First-principles data

r²SCAN+rVV10 gives Fm-3m KF(100) on I4/mmm Rb2HgO2(001) an interface separation energy of 0.234 J m⁻², a minimum interfacial distance of 2.74 angstrom and an interface dipole barrier of 0.622 eV.

r²SCAN+rVV10 gives SmRh(110) [Pm3̄m] deposited on BAs(110) [F4̄3m] a minimum interfacial distance of 2.31 angstrom and an interface dipole barrier of -1.16 eV.

r²SCAN+rVV10 gives FePt(001) [P4/mmm] deposited on NaCl(100) [Fm3̄m] (remark: this method failed a lab check: work of separation) an interface separation energy of 0.527 J m⁻².

r²SCAN+rVV10 with HSE06 band edges gives the TiO₂(112) [I4₁/amd]/TlBr(100) [Pm3̄m] heterojunction a valence band offset (TiO₂ relative to TlBr) of -3.19 eV and a conduction band offset (TiO₂ relative to TlBr) of -1.45 eV.

r²SCAN+rVV10 with HSE06 band edges gives the PbSe(110) [Fm3̄m]/CuInTe₂(110) [I4̄2d] heterojunction a valence band offset (PbSe relative to CuInTe₂) of -0.145 eV and a conduction band offset (PbSe relative to CuInTe₂) of -0.665 eV.

r²SCAN+rVV10 gives Al(110) [Fm3̄m] deposited on ZnV₂O₆(001) [C2/m] a minimum interfacial distance of 1.78 angstrom and an interface dipole barrier of -0.323 eV.

r²SCAN+rVV10 with HSE06 band edges gives the CaS(100) [Fm3̄m]/Cu₂CdGeSe₄(001) [I4̄2m] heterojunction a valence band offset (CaS relative to Cu₂CdGeSe₄) of -1.04 eV and a conduction band offset (CaS relative to Cu₂CdGeSe₄) of 1.52 eV.

r²SCAN+rVV10 with HSE06 band edges gives Fd-3m La2Hf2O7(110) on F-43m GaN(110) a valence band offset (La₂Hf₂O₇ relative to GaN) of -1.18 eV and a conduction band offset (La₂Hf₂O₇ relative to GaN) of 1.72 eV.